interstitial O$_{2}$ molecule in InGaZnO$_{4}$ (amorphous, low density, 5.53 g/cm³), site next to a void, relaxing at q = 0 to triplet O$_{2}$ with no O–metal bonds | HSE06 (remark: a learned potential made the glass; not checked against measurements, and a related check on crystals missed; one site in one model; includes a lasting rearrangement of the glass) | correlation energy U: -0.17 eV
interstitial H near the interface of nitrided SiO2 on the polar faces of 4H-SiC, 4.9 Å into the 4H-SiC from interface 1, the Si face, (0001), of 4H-SiC against nitrided SiO2, bonded to 1 C + 1 Si at charge +1, bonded to 2 Si at charge -1 | r²SCAN (remark: one site in one model; its depth differs with its charge; the same calculation in HSE06 missed its lab check) | effective Hubbard correlation energy U of the defect at charge 0: -1.35 eV
N on O's site in amorphous In-Ga-Zn oxide (In:Ga:Zn = 3:1:1), at an O site originally bonded to Zn at 1.92 Å, In at 2.06 Å, In at 2.08 Å | DD-PBE0 (remark: a learned potential made the glass; not checked against measurements, and a related check on crystals missed; a single hole may be bound too weakly; one site in one model) | correlation energy U: 0.15 eV
interstitial O$_{2}$ molecule in amorphous In-Ga-Zn oxide (In:Ga:Zn = 3:2:1), void-adjacent site, q = 0 geometry: triplet O$_{2}$, d(O–In) = 2.50 Å, no metal bond on the second O | r²SCAN (remark: a learned potential made the glass; not checked against measurements, and a related check on crystals missed; one site in one model) | correlation energy U: 0.65 eV
single N-for-O substitution in an amorphous oxide with cation composition In:Ga:Zn = 1:1:2, on the oxygen site formerly bound to zinc at 1.98 and 2.13 Å and to indium at 2.11 and 2.21 Å | DD-PBE0 (remark: a learned potential made the glass; not checked against measurements, and a related check on crystals missed; a single hole may be bound too weakly; one site in one model) | correlation energy U: -0.29 eV
near-interface V_O in a HfO$_{2}$/SiO$_{2}$/Si(110) heterostructure, in HfO$_{2}$ (amorphous), distance 1.5 Å to the first SiO$_{2}$–HfO$_{2}$ boundary, interface 2, site with 3-fold hafnium coordination | TASK (remark: one site in one model; a lower structure may be missing; the same calculation in HSE06 missed its lab check) | effective Hubbard correlation energy U of the defect at charge +1: 0.63 eV
V_Si near the SiO$_{2}$/Si(001) interface, model 3, Δz = 8.8 Å into Si from interface 2, site with coordination 4 (all Si) | HISS (remark: one site in one model; a nearby site is lower; a lower state of another sort isn't counted; the defect moves or rebonds away from this site; the carrier is trapped on other atoms nearby; the same calculation in HSE06 missed its lab check) | effective Hubbard correlation energy U of the defect at charge -1: 0.53 eV
interstitial H near the a-ZrO$_{2}$/a-Al$_{2}$O$_{3}$ interface, amorphous ZrO$_{2}$ layer, 3.3 Å away from interface 1, bonded to 1 oxygen when the charge is +1 and to 2 zirconium when it is -1 | HISS (remark: one site in one model; the same calculation in HSE06 missed its lab check) | effective Hubbard correlation energy U of the defect at charge 0: -3.98 eV
self-trapped holes (a peroxide at charge +2) in amorphous Ga-Zn oxide (Ga:Zn = 1:1), on atoms within a few Å of an O site at the top of the valence band, originally bonded to Zn at 1.89 Å, Zn at 1.90 Å, Zn at 1.91 Å | r²SCAN (remark: a learned potential made the glass; not checked against measurements, and a related check on crystals missed; a single hole may be bound too weakly; one site in one model; a lower form of another sort isn't counted; the holes would rather be in the valence band) | correlation energy U: -0.03 eV
O interstitial in amorphous In-Ga-Zn-O (In:Ga:Zn = 2:1:1), at a site where it rests at charge 0 as a peroxide ion, with O bonded to Ga at 1.87 Å, In at 2.22 Å, and O bonded to Zn at 2.12 Å, In at 2.13 Å, In at 2.50 Å | r²SCAN (remark: a learned potential made the glass; not checked against measurements, and a related check on crystals missed; a single hole may be bound too weakly; one site in one model; includes a lasting rearrangement of the glass) | correlation energy U: -0.30 eV
O interstitial in amorphous In-Ga-Zn-O (In:Ga:Zn = 10:1:1), at a site where it rests at charge 0 as a peroxide ion, with O bonded to Ga at 1.86 Å, In at 2.40 Å, and O bonded to Zn at 2.19 Å, In at 2.20 Å, In at 2.22 Å | r²SCAN (remark: a learned potential made the glass; not checked against measurements, and a related check on crystals missed; a single hole may be bound too weakly; one site in one model) | correlation energy U: 0.65 eV
oxygen interstitial (O_i) in amorphous In-Zn oxide with In:Zn = 5:1, at a site where it rests at charge 0 as a peroxide ion, with O bonded to In at 2.24 Å, In at 2.26 Å, In at 2.48 Å, and O bonded to Zn at 1.99 Å, In at 2.16 Å, In at 2.47 Å | DD-PBE0 (remark: a learned potential made the glass; not checked against measurements, and a related check on crystals missed; a single hole may be bound too weakly; one site in one model; a lower form of another sort isn't counted) | correlation energy U: -1.13 eV
one N atom replacing one O atom in amorphous In-Zn oxide (In:Zn atomic ratio 1:1), 3-fold O site, pre-defect distances 1.86/1.88 Å to Zn and 2.07 Å to In | HSE06 (remark: a learned potential made the glass; not checked against measurements, and a related check on crystals missed; a single hole may be bound too weakly; one site in one model) | correlation energy U: 0.67 eV
H_i near the a-HfO$_{2}$/1L-MoS$_{2}$ interface, 4.3 Å deep in the a-HfO$_{2}$ layer measured from interface 1, with bonds to 1 Hf and 1 O when charged +1, and to 2 Hf when charged -1 | HSE06+D3(BJ) (remark: one site in one model; its depth differs with its charge; this method missed its lab check) | effective Hubbard correlation energy U of the defect at charge 0: -4.03 eV
N on O's site in amorphous In-Ga oxide (In:Ga = 1:5), at an O site originally bonded to Ga at 1.80 Å, Ga at 1.85 Å, Ga at 1.95 Å | HISS (remark: a learned potential made the glass; not checked against measurements, and a related check on crystals missed; a single hole may be bound too weakly; one site in one model) | correlation energy U: 1.47 eV
interstitial O in amorphous In2O3, at a site where it rests at charge 0 as a peroxide ion, with O bonded to In at 2.15 Å, In at 2.40 Å, and O bonded to In at 2.20 Å, In at 2.23 Å, In at 2.26 Å | r²SCAN (remark: a learned potential made the glass; not checked against measurements, and a related check on crystals missed; a single hole may be bound too weakly; one site in one model) | correlation energy U: -0.54 eV